DFT results

According to vdW-DF3-opt2, A15 trichromium silicide has a magnetic moment of 0.00 μ_B/atom.

According to optB86b-vdW, Co3YB2 (P6/mmm) has a magnetic moment of 0.00 μ_B/atom.

At the revPBE+D3 level, SmRh2 (Fd-3m) (remark: 4f moments left out) shows a magnetic moment of 0.00 μ_B/atom. When it is measured, the saturation moment per atom is 0.177 μB (cubic Laves).

At the optB88-vdW level, Cr2SiO4 (Fddd) (remark: in its own antiferromagnetic order) shows a magnetic moment of 0.00 μ_B/atom.

According to DFT-PBE, Ce6Si4S17 (P-1) has a magnetic moment of 0.22 μ_B/atom.

According to HSE06+D3, Ca3Cr2Si3O12 (Ia-3d) (remark: in its own antiferromagnetic order) has a magnetic moment of 0.00 μ_B/atom.

At the BEEF-vdW level, B2 ruthenium aluminide shows a magnetic moment of 0.00 μ_B/atom.

At the RPBE level, NbSe3 (P21/m) (remark: it relaxed far from the starting structure) shows a magnetic moment of 0.00 μ_B/atom.

At the r2SCAN+rVV10 level, perovskite rubidium manganese fluoride (remark: in its own antiferromagnetic order) shows a magnetic moment of 0.00 μ_B/atom.

According to PBE+D3, monoclinic MoO2 (P21/c) has a magnetic moment of 0.00 μ_B/atom.

According to hybrid DFT (HSE06), Mo5Ge3 (P63/mcm) has a magnetic moment of 0.36 μ_B/atom.

According to DFT-PBEsol, B2 IrSc (Pm-3m) has a magnetic moment of 0.00 μ_B/atom.

According to vdW-DF2, Ti2Na2As2O (I4/mmm) (remark: in its own antiferromagnetic order) has a magnetic moment of 0.00 μ_B/atom.

According to BLYP, nickelphosphide (trinickel phosphide) has a magnetic moment of 0.00 μ_B/atom.

At the BLYP level, YbVO4 (I41/amd) shows a magnetic moment of 0.17 μ_B/atom.

According to r2SCAN+D3, spinel mercury chromium selenide (remark: D3 may have made this false) has a magnetic moment of 0.86 μ_B/atom. When it is measured, the saturation moment per atom is 0.8 μB (spinel).

According to DFT (LDA), Gd5Si3 (P63/mcm) has a magnetic moment of 4.55 μ_B/atom.

At the vdW-DF2 level, EuPO4 (P21/c) shows a magnetic moment of 1.00 μ_B/atom.

According to r2SCAN+D4, corundum-type vanadium sesquioxide (remark: in its own antiferromagnetic order) has a magnetic moment of 0.00 μ_B/atom.

According to LAK, C15 Mo2Zr (Fd-3m) has a magnetic moment of 0.00 μ_B/atom.

According to revTPSS, La3Si2 (P4/mbm) has a magnetic moment of 0.00 μ_B/atom.

At the revPBE level, CdI2-type cobalt(II) iodide (remark: it relaxed far from the starting structure; in its own antiferromagnetic order) shows a magnetic moment of 0.00 μ_B/atom.

At the revPBE+D3 level, ZnMn2As2 (P-3m1) (remark: D3 may have made this false; in its own antiferromagnetic order) shows a magnetic moment of 0.00 μ_B/atom.

At the rev-vdW-DF2 level, trirutile cobalt antimonate (remark: in its own antiferromagnetic order) shows a magnetic moment of 0.00 μ_B/atom.